First-principles data

| Crystal | Space group | Case | Functional | Cell volume per atom [Å³/atom] |
|---|---|---|---|---|
| RuGe | P6_3/mmc | initial structure: wurtzite | GGA-PBEsol | 18.1 |